| formula | symmetry | case | method | remark | result |
|---|---|---|---|---|---|
| TiNb4Mo5 | #123 | (110) surface plane, thickness t = 4.5 Å | HSEsol | doubtful | density of states within about 0.2 eV of the Fermi level 1.074 states/eV per atom |
| Hf2ZrNbN3 | #160 | - | r2SCAN+rVV10+SOC | - | density of states within about 0.2 eV of the Fermi level 0.425 states/eV per atom |
| Y3C2 | #166 | (11-20) surface plane, thickness t = 3.6 Å | AM05 | - | density of states within about 0.2 eV of the Fermi level 0.550 states/eV per atom |
| HgSbAs | #156 | - | BEEF-vdW | - | density of states within about 0.2 eV of the Fermi level 0.266 states/eV per atom; mean Fermi velocity 7.733 10⁵ m/s |
| WMo | #129 | (100) surface plane, thickness t = 8.9 Å | HSE06 hybrid DFT | doubtful | density of states within about 0.2 eV of the Fermi level 0.648 states/eV per atom |
| B2 USb | - | (110) surface plane, thickness t = 7.8 Å | PBEsol+SOC | - | density of states within about 0.2 eV of the Fermi level 2.605 states/eV per atom; largest spin moment on one atom 2.432 μB; largest orbital moment on one atom, in size 2.733 μB |
| PdCrO4 | #65 | - | r2SCAN meta-GGA | - | density of states within about 0.2 eV of the Fermi level 0.390 states/eV per atom; spin polarisation near the Fermi level 94.26 %; largest spin moment on one atom 2.137 μB |
| MoGaO4 | I41md | (110) surface, 6.9 Å film | optB88-vdW | - | density of states within about 0.2 eV of the Fermi level 0.275 states/eV per atom; spin polarisation near the Fermi level -6.28 %; largest spin moment on one atom 0.948 μB |
| Fe2Pd8Al | C2/m | (100) surface, 19.8 Å film | r2SCAN meta-GGA | - | density of states within about 0.2 eV of the Fermi level 0.547 states/eV per atom; spin polarisation near the Fermi level -48.25 %; largest spin moment on one atom 3.560 μB |
| PtCu2 | P-3m1 | (11-20) surface, 8.0 Å film | DFT (PBEsol) | - | density of states within about 0.2 eV of the Fermi level 0.604 states/eV per atom |
| FePd2Cu | #123 | (110) surface plane, thickness t = 7.7 Å | DFT (PBEsol) | - | density of states within about 0.2 eV of the Fermi level 0.773 states/eV per atom; largest spin moment on one atom 3.181 μB |
| Ta6Nb | #12 | (100) surface plane, thickness t = 10.3 Å | r2SCAN meta-GGA | - | density of states within about 0.2 eV of the Fermi level 1.234 states/eV per atom |
| TaRu2Fe | Fm-3m | - | r2SCAN meta-GGA | - | density of states within about 0.2 eV of the Fermi level 0.301 states/eV per atom; mean Fermi velocity 4.801 10⁵ m/s; spin polarisation near the Fermi level -26.51 %; largest spin moment on one atom 3.427 μB |
| Na2TcI6 | R-3 | sheet, 3 layers | DFT-LDA | - | density of states within about 0.2 eV of the Fermi level 1.162 states/eV per atom |
| Au3Cu2 | #71 | (001) surface plane, thickness t = 15.0 Å | HSE06 hybrid DFT | - | density of states within about 0.2 eV of the Fermi level 0.244 states/eV per atom |
| Mn2Bi3 | - | slab cut parallel to the (0001) plane, ca. 9 Å thick, outermost manganese exchanged for chromium | HSE06 hybrid DFT | - | density of states within about 0.2 eV of the Fermi level 0.436 states/eV per atom; spin polarisation near the Fermi level 19.79 %; largest spin moment on one atom 4.210 μB |
| Mg3Pd | #194 | (11-20) surface plane, thickness t = 4.6 Å | r2SCAN+SOC | doubtful | density of states within about 0.2 eV of the Fermi level 0.399 states/eV per atom |
| EuHgPb | #186 | - | HSE06 hybrid DFT | doubtful | density of states within about 0.2 eV of the Fermi level 0.109 states/eV per atom |
| BaZnGa | #62 | (010) surface plane, thickness t = 7.3 Å | DFT (PBEsol) | - | density of states within about 0.2 eV of the Fermi level 0.767 states/eV per atom |
| La2Sb | #139 | (100) surface plane, thickness t = 4.6 Å | DFT (PBEsol) | - | density of states within about 0.2 eV of the Fermi level 1.832 states/eV per atom |
| LaNi4In6 | I-42m | (001) surface, 14.2 Å film | v2-sregTM | - | density of states within about 0.2 eV of the Fermi level 0.742 states/eV per atom |
| InAl5 | #123 | (110) surface plane, thickness t = 8.3 Å | r2SCAN meta-GGA | doubtful | density of states within about 0.2 eV of the Fermi level 0.393 states/eV per atom |
| Hf6CuZn5 | #71 | (001) surface plane, thickness t = 20.7 Å | r2SCAN+SOC | - | density of states within about 0.2 eV of the Fermi level 0.699 states/eV per atom |
| Pt5Cu | #12 | (110) surface plane, thickness t = 10.7 Å | DFT (PBEsol) | - | density of states within about 0.2 eV of the Fermi level 1.326 states/eV per atom |
| HfNbWC3 | #156 | (11-20) surface plane, thickness t = 7.9 Å | r2SCAN+D3(BJ) | - | density of states within about 0.2 eV of the Fermi level 0.322 states/eV per atom |
| VPtGa | #107 | (110) surface plane, thickness t = 7.8 Å | HSEsol | - | density of states within about 0.2 eV of the Fermi level 0.560 states/eV per atom |
| IrCo8 | #139 | (001) surface plane, thickness t = 5.3 Å | HSE06 hybrid DFT | doubtful: the cells may be in different spin or electronic states, so their differences needn't come from the stated change | density of states within about 0.2 eV of the Fermi level 0.166 states/eV per atom; spin polarisation near the Fermi level 7.63 %; largest spin moment on one atom 2.221 μB |
| MgZr | P4/nmm | - | vdW-DF3-opt1 | - | density of states within about 0.2 eV of the Fermi level 0.756 states/eV per atom; mean Fermi velocity 3.406 10⁵ m/s |
| Sr4SnP | P4/mmm | (101) surface, 17.4 Å film | HSE06 hybrid DFT | - | density of states within about 0.2 eV of the Fermi level 0.425 states/eV per atom |
| Ag2Al | Cm | (010) surface, 8.7 Å film | DFT-LDA | doubtful | density of states within about 0.2 eV of the Fermi level 0.315 states/eV per atom |
| Ti5Ru4Zn | #123 | (101) surface plane, thickness t = 9.0 Å | HISS | - | density of states within about 0.2 eV of the Fermi level 0.290 states/eV per atom |
| Fe3Co2Ni3 | P4mm | (110) surface, 8.6 Å film | DFT (PBEsol) | - | density of states within about 0.2 eV of the Fermi level 1.119 states/eV per atom; spin polarisation near the Fermi level -58.79 %; largest spin moment on one atom 2.977 μB |